First-principles data

Task: estimate the DFT-HSE06 result for the (001) surface of Li2O (Pnma) (14.6 Å film).
Answer: average nearest-neighbor distance ⟨d_NN⟩ 1.901 angstrom, film thickness (nucleus to nucleus) 13.52 angstrom and minimum distance between any two atoms 1.821 angstrom

Q: What does DFT-r2SCAN give for the (1 0 0) facet of BaLaAu4 (I-4m2) (4.2 Å film)?
A: The average nearest-neighbor distance ⟨d_NN⟩ is 2.953 angstrom, the film thickness (nucleus to nucleus) is 3.304 angstrom and the minimum distance between any two atoms is 2.819 angstrom.

Task: estimate the DFT-r2SCAN result for the (1 0 0) facet of AuIn8 (I4/mmm) (19.6 Å film).
Answer: average nearest-neighbor distance ⟨d_NN⟩ 3.033 angstrom, film thickness (nucleus to nucleus) 17.98 angstrom and minimum distance between any two atoms 2.922 angstrom

Q: What does DFT-PBEsol give for a (110)-oriented film of IrCoAl2 (about 10 Å thick, with Ge for the outermost Al)?
A: The average nearest-neighbor distance ⟨d_NN⟩ is 2.458 angstrom, the distance between the outermost atomic planes is 8.764 angstrom and the separation between a replacement atom and the closest atom in the rest of the thin film is 2.424 angstrom.

Task: estimate the DFT-HSE06 result for the (0 1 0) facet of ordered PbSe0.6Te0.4 (Immm) (12.5 Å film).
Answer: average nearest-neighbor distance ⟨d_NN⟩ 2.920 angstrom, film thickness (nucleus to nucleus) 10.36 angstrom and minimum distance between any two atoms 2.821 angstrom

Task: estimate the DFT-HSE06 result for the (11-20) facet of ordered Ga0.8Al0.2As0.8Sb0.2 (R3m) (4.1 Å film).
Answer: average nearest-neighbor distance ⟨d_NN⟩ 2.421 angstrom, film thickness (nucleus to nucleus) 2.992 angstrom and minimum distance between any two atoms 2.390 angstrom

Q: What does DFT-r2SCAN give for the (001) surface of Sr4Sn2Bi5 (P2/m) (9.9 Å film)?
A: The average nearest-neighbor distance ⟨d_NN⟩ is 3.170 angstrom, the film thickness (nucleus to nucleus) is 7.938 angstrom and the minimum distance between any two atoms is 2.967 angstrom.

Q: What does r2SCAN+D3(BJ) give for a 2D sheet of TaPt2SSe5 (Cm) (2 layers)?
A: The average nearest-neighbor distance ⟨d_NN⟩ is 2.466 angstrom, the distance between the outermost atomic planes is 9.446 angstrom and the average interlayer distance d is 5.948 angstrom.

Q: What does DFT-r2SCAN give for the (110) surface of TiNi4Al5 (P4/mmm) (4.0 Å film)?
A: The average nearest-neighbor distance ⟨d_NN⟩ is 2.448 angstrom, the film thickness (nucleus to nucleus) is 2.309 angstrom and the minimum distance between any two atoms is 2.402 angstrom.

Task: estimate the r2SCAN+D3(BJ) result for a 2D sheet of BaSbSe2F (P2_1/c) (1 layer).
Answer: average nearest-neighbor distance ⟨d_NN⟩ 2.594 angstrom, distance between the outermost atomic planes 10.81 angstrom, cell parameter a 6.208 angstrom and b lattice parameter 6.265 angstrom

Task: estimate the DFT-r2SCAN result for the (0 0 1) facet of SrCuS2 (Cmcm) (6.8 Å film).
Answer: average nearest-neighbor distance ⟨d_NN⟩ 2.408 angstrom, film thickness (nucleus to nucleus) 4.632 angstrom and minimum distance between any two atoms 2.186 angstrom

Task: estimate the DFT-r2SCAN result for the (10-10) facet of ScZr2Zn6 (P6/mmm) (19.2 Å film).
Answer: average nearest-neighbor distance ⟨d_NN⟩ 2.628 angstrom, film thickness (nucleus to nucleus) 17.37 angstrom and minimum distance between any two atoms 2.457 angstrom

Task: estimate the DFT-PBEsol result for the (1 0 0) facet of PdAg2F5 (C2/c) (10.0 Å film).
Answer: average nearest-neighbor distance ⟨d_NN⟩ 2.079 angstrom, film thickness (nucleus to nucleus) 7.889 angstrom and minimum distance between any two atoms 1.954 angstrom

Task: estimate the DFT-HSE06 result for the (100) surface of Cs2CuAuBr6 (I4/mmm) (11.3 Å film).
Answer: average nearest-neighbor distance ⟨d_NN⟩ 2.674 angstrom, film thickness (nucleus to nucleus) 11.30 angstrom and minimum distance between any two atoms 2.261 angstrom

Q: What does DFT-HSE06 give for the (1 1 0) facet of Bi2Ge2O7 (C2/m) (5.7 Å film)?
A: The average nearest-neighbor distance ⟨d_NN⟩ is 1.824 angstrom, the film thickness (nucleus to nucleus) is 4.165 angstrom and the minimum distance between any two atoms is 1.722 angstrom.

Q: What does DFT-PBEsol give for a (001)-oriented film of HfSi (about 8 Å thick, with Zr for the outermost Hf)?
A: The average nearest-neighbor distance ⟨d_NN⟩ is 2.539 angstrom, the distance between the outermost atomic planes is 6.745 angstrom and the separation between a replacement atom and the closest atom in the rest of the thin film is 2.617 angstrom.

Task: estimate the DFT-r2SCAN result for the (110) surface of TiTa2NbC4 (P4mm) (11.0 Å film).
Answer: average nearest-neighbor distance ⟨d_NN⟩ 2.144 angstrom, film thickness (nucleus to nucleus) 9.047 angstrom and minimum distance between any two atoms 2.077 angstrom

Q: What does DFT-r2SCAN give for the (1 1 0) facet of Sc8FeCu2 (C2/m) (13.4 Å film)?
A: The average nearest-neighbor distance ⟨d_NN⟩ is 2.570 angstrom, the film thickness (nucleus to nucleus) is 12.86 angstrom and the minimum distance between any two atoms is 2.413 angstrom.

Task: estimate the DFT-r2SCAN result for the (3 1 1) facet of fluorite-type PtSn2 (3.9 Å film).
Answer: average nearest-neighbor distance ⟨d_NN⟩ 2.600 angstrom, film thickness (nucleus to nucleus) 3.334 angstrom and minimum distance between any two atoms 2.600 angstrom

Task: estimate the DFT-r2SCAN result for the (0 0 1) facet of Au6CuIn2 (P4_2/mnm) (8.0 Å film).
Answer: average nearest-neighbor distance ⟨d_NN⟩ 2.714 angstrom, film thickness (nucleus to nucleus) 7.118 angstrom and minimum distance between any two atoms 2.576 angstrom

Task: estimate the DFT-PBEsol result for a (100) film of Hf4TiC5 (about 7 Å thick ({310} on the underlying cubic axes), with Si for the outermost C).
Answer: average nearest-neighbor distance ⟨d_NN⟩ 2.117 angstrom, distance between the outermost atomic planes 6.870 angstrom and separation between a replacement atom and the closest atom in the rest of the thin film 1.905 angstrom

Task: estimate the DFT-PBEsol result for the (11-20) facet of RhCo2Ni (P3m1) (6.4 Å film).
Answer: average nearest-neighbor distance ⟨d_NN⟩ 2.395 angstrom, film thickness (nucleus to nucleus) 5.199 angstrom and minimum distance between any two atoms 2.339 angstrom

Q: What does DFT-PBEsol give for the (11-20) facet of FeIr2Pd (R3m) (4.0 Å film)?
A: The average nearest-neighbor distance ⟨d_NN⟩ is 2.511 angstrom, the film thickness (nucleus to nucleus) is 2.748 angstrom and the minimum distance between any two atoms is 2.412 angstrom.

Q: What does DFT-HSE06 give for the (1 1 0) facet of Tl2ReCl2Br4 (C2/m) (5.7 Å film) (remark: not the ground state)?
A: The average nearest-neighbor distance ⟨d_NN⟩ is 2.618 angstrom, the film thickness (nucleus to nucleus) is 3.049 angstrom and the minimum distance between any two atoms is 2.355 angstrom.

Q: What does DFT-r2SCAN give for the (0 0 1) facet of Ti5In6 (Immm) (13.2 Å film)?
A: The average nearest-neighbor distance ⟨d_NN⟩ is 2.846 angstrom, the film thickness (nucleus to nucleus) is 11.81 angstrom and the minimum distance between any two atoms is 2.803 angstrom.

Q: What does DFT-r2SCAN give for the (1 0 0) facet of ZrAu2Al2 (P4/nmm) (4.1 Å film)?
A: The average nearest-neighbor distance ⟨d_NN⟩ is 2.523 angstrom, the film thickness (nucleus to nucleus) is 3.384 angstrom and the minimum distance between any two atoms is 2.442 angstrom.

Q: What does DFT-PBEsol give for a (100)-oriented film of Co2N (about 8 Å thick, with Ir for the outermost Co)?
A: The average nearest-neighbor distance ⟨d_NN⟩ is 1.883 angstrom, the distance between the outermost atomic planes is 7.903 angstrom and the separation between a replacement atom and the closest atom in the rest of the thin film is 1.996 angstrom.

Q: What does DFT-r2SCAN give for the (0 1 0) facet of Zr4Ta2C5 (C2/m) (9.7 Å film)?
A: The average nearest-neighbor distance ⟨d_NN⟩ is 2.187 angstrom, the film thickness (nucleus to nucleus) is 8.084 angstrom and the minimum distance between any two atoms is 2.113 angstrom.

Q: What does DFT-PBEsol give for the (1 0 1) facet of LaCr2P2 (I4/mmm) (10.7 Å film) (remark: doubtful)?
A: The average nearest-neighbor distance ⟨d_NN⟩ is 2.434 angstrom, the film thickness (nucleus to nucleus) is 9.686 angstrom and the minimum distance between any two atoms is 2.288 angstrom.

Task: estimate the DFT-r2SCAN result for the (0 1 0) facet of Hf3Ti2C2N3 (Imm2) (4.5 Å film).
Answer: average nearest-neighbor distance ⟨d_NN⟩ 2.151 angstrom, film thickness (nucleus to nucleus) 2.518 angstrom and minimum distance between any two atoms 2.122 angstrom

Task: estimate the DFT-r2SCAN result for the (11-20) facet of ScTe (P6_3/mmc) (8.1 Å film).
Answer: average nearest-neighbor distance ⟨d_NN⟩ 2.833 angstrom, film thickness (nucleus to nucleus) 6.794 angstrom and minimum distance between any two atoms 2.785 angstrom

Task: estimate the DFT-r2SCAN result for the (10-10) facet of IrAl2 (P-62m) (18.4 Å film).
Answer: average nearest-neighbor distance ⟨d_NN⟩ 2.539 angstrom, film thickness (nucleus to nucleus) 16.87 angstrom and minimum distance between any two atoms 2.448 angstrom